{"compound": "tetragonal ordered Sn0.5Ge0.5O2", "space_group": "P-42_1m, #113", "method": "PBE0@PBE", "calculated energy band gap [eV]": 3.52}
{"compound": "orthorhombic Hg2GeO4", "space_group": "Fddd, #70", "method": "rVV10", "calculated energy band gap [eV]": 0.91}